Computed values

With r2SCAN molecular dynamics, we obtain for the recoil ejection of H from the surface of hydrogen-terminated silicon (110) surface (one H per topmost atom) after uptake of 1.6 HF per square nanometer (individual trajectory of hydrogen recoiling perpendicularly outward from 0.71 Å below the slab's highest atom, initial kinetic energy 4.434 eV, 1 H–Si bond to the surface, 0 K, 1.25 nm² cell) a magnetic moment within the H's atomic spheres (at 1.88 fs) of 0.00 μB, a magnetic moment within the H's atomic spheres (at 3.95 fs) of 0.00 μB, a magnetic moment within the H's atomic spheres (at 6.54 fs) of 0.00 μB, a magnetic moment within the H's atomic spheres (at 10.15 fs) of 0.31 μB, a magnetic moment within the H's atomic spheres (at 14.98 fs) of 0.35 μB and a magnetic moment within the H's atomic spheres (at 22.2 fs) of 0.37 μB.